Simulation summary

crystal	space group	system	theory	remark	result
wurtzite gallium nitride	-	Rh_{i} defect, charge state 0, total spin 1/2, approximate point group C1	hybrid DFT (HSE06)	-	total spin population on the Ga atoms 0.03 electrons; total spin population on the N atoms 0.37 electrons; total spin population on the Rh atoms 0.60 electrons
gallium monophosphide	-	technetium-for-gallium substitution, defect charge -1, electron spin 1/2, point symmetry close to C_3v	hybrid DFT (HSE06)	-	total spin population on the Ga atoms 0.19 electrons; total spin population on the P atoms 0.25 electrons; total spin population on the Tc atoms 0.56 electrons
HZO	Pc	nearest-neighbor Ga_{Hf}–Y_{Hf} pair, ferroelectric orthorhombic phase with alternating (001) planes of Hf and Zr, q = -1, S = 1/2, near-C1 symmetry	r²SCAN on HSE06 geometries	a lower, rearranged state exists	total spin population on the Ga atoms -0.01 electrons; total spin population on the Hf atoms 0.00 electrons; total spin population on the O atoms 1.03 electrons; total spin population on the Y atoms 0.00 electrons; total spin population on the Zr atoms -0.01 electrons